Computed values

| crystal | space group | system | functional | remark | result |
|---|---|---|---|---|---|
| surface reaction SiCl₃CH₃_ads → CH₃_ads + SiCl₃_ads on Mo₃Si(110), Si termination | - | - | r²SCAN+rVV10//rev-vdW-DF2 | the same calculation in rev-vdW-DF2 missed its lab check; only an estimate, as no saddle converged; further bonds break past the saddle | activation barrier from the adsorbed reactant 1.72 eV; energy of the transition state relative to the gas-phase reactant 1.20 eV |
| a free-standing (110) film of 8 cation layers cut from polar orthorhombic (Pca21) HfO2 | - | polar axis c, with 1 HF taken up on each face per 36 Å² cell | r²SCAN+rVV10 | not checked against measurements; sensitive to the arrangement of H; the k-mesh can miss a band edge | electron affinity (from the bulk band edge, mean of both faces) 2.64 eV |
| Hf in place of Zr at the 180° domain wall on (010) in polar orthorhombic (Pca21) Hf0.5Zr0.5O2 | - | with the tetragonal pattern kept and the polar layers in register, cations ordered in planes that alternate along c, charge 0, defect at (0.5, 0, 0.5) of the non-polar parent's cell, one defect per 53 Å² of wall | r²SCAN on r²SCAN+rVV10 geometries | not checked against measurements | binding energy to the wall (positive if they attract) -0.001 eV; size of its energy difference between the two domains 0.001 eV |
| beta-Ga2O3 | C2/m | interstitial Ti | r²SCAN with HSE06 band edges | a lower state may be missing; less sure for a partly filled d or f shell; an unsure finite-size correction; the host's gap may be too narrow | transition level above valence band (+4/+3) 3.07 eV; transition level below conduction band (+4/+3) 1.13 eV; transition level above valence band (+3/+2) 3.33 eV; transition level below conduction band (+3/+2) 0.86 eV |
| orthorhombic hafnium ruthenium silicide HfRuSi | Ima2 | r²SCAN meta-GGA geometry, axes labelled b, a, c from longest to shortest | HSE06 + Boltzmann transport with a constant relaxation time | the same calculation in r2SCAN missed its lab check on Hall coefficients for a constant mean free path; so anisotropic that a polycrystal's value can lie far from the mean | ordinary weak-field Hall coefficient at 295 K (negative if electron-like) (field along a) 1.61 ×10⁻¹⁰ m³/C; ordinary weak-field Hall coefficient at 295 K (negative if electron-like) (field along b) 9.80 ×10⁻¹⁰ m³/C; ordinary weak-field Hall coefficient at 295 K (negative if electron-like) (field along c) -5.17 ×10⁻¹⁰ m³/C; ordinary weak-field Hall coefficient at 295 K (negative if electron-like) (averaged over directions) 2.08 ×10⁻¹⁰ m³/C |
| non-crystalline In–Ga–Zn oxide with [In]:[Ga]:[Zn] = 5:1:3 | - | O atom (bonded to 3 In and 1 Zn at 2.12 to 2.20 Å), non-defective cell, melt-quench realization 1 | HSE06 on r²SCAN geometries | such values missed their lab check; a learned potential made the glass | quadrupole coupling C_Q of ¹⁷O 3.03 MHz |
| clean TiN(100) with adsorbed NH₃ | - | intact molecule, surface coverage 0.86 nm^-2 | RPBE | the same calculation in r2SCAN+rVV10 missed its lab check | adsorption energy (negative if bound) -0.41 eV |
| bare Mo(110) | - | surface Mo atom (bonded to 10 Mo, and to Cl of the adsorbate; level with the adsorbate-free surface's top heavy atom; one of 6 alike) beside reacted SiHCl3 (split into SiH (on Mo) and 3 × Cl (on Mo)), coverage 0.89 per nm² | r²SCAN on r²SCAN+rVV10 geometries | other products may be lower | Bader charge of Mo (ground state) 0.15 e; Bader charge of Mo (with the core hole, counting its charge) -0.28 e; range of the initial-state Mo 3d5/2 shifts over the like atoms (highest less lowest) 0.09 eV |